Computed values

wurtzite GaN (11-20), slab thickness = 11.1 Å | WC (remark: doubtful: it includes the strain energy of another functional's geometry) | surface energy σ: 1.93 J/m^2